The anti-phase boundary on the (110) plane in TeZn (F-43m) (hole-doped to 10×10²⁰ free carriers/cm³, after lateral sliding from ideal registry) was studied in r2SCAN meta-GGA, where its normal displacement across the fault (positive for expansion) equals 0.062 angstrom.

Within HISS, an O vacancy with added F near the interface of HfO2/SiO2 on Si0.75Ge0.25(001) strained to Si (at a depth of 0.1 Å in a-SiO2 from interface 1, its boundary with the upper Si0.75Ge0.25(001) surface) (remark: one site in one model; not checked against measurements) is found to have a dissociation energy for release of a free F atom, defect charge q = 0 in both initial and final states of 3.88 eV, a dissociation energy for release of a free F atom, defect charge q = -1 in both initial and final states of 6.40 eV, a binding energy (BE) relative to gas-phase atomic F (EF − E_VBM = 0 in Si0.75Ge0.25, positive means bound) of 4.79 eV, an Eb vs. free F atom (EF = Ev + Eg/2 in Si0.75Ge0.25, > 0 if bound) of 4.20 eV and an energy gain on capture of a neutral F atom from vacuum (Fermi level at the Si0.75Ge0.25 conduction-band minimum, positive if exothermic) of 4.41 eV.